Simulation summary

Ga3MnSc3Si2 (P-62m) by r²SCAN+SOC -> magnetocrystalline anisotropy constant 0.13 MJ/m³, magnetocrystalline energy 0.12 meV per magnetic atom
WFeRhPt (I-4m2) by r²SCAN+SOC -> magnetocrystalline anisotropy constant 7.48 MJ/m³, magnetocrystalline energy 2.6 meV per magnetic atom, anisotropy field 35 T, magnetic hardness parameter κ 5.70, theoretical limit of the magnetic energy product (BH)_max 57 kJ/m³, spin magnetisation 0.54 T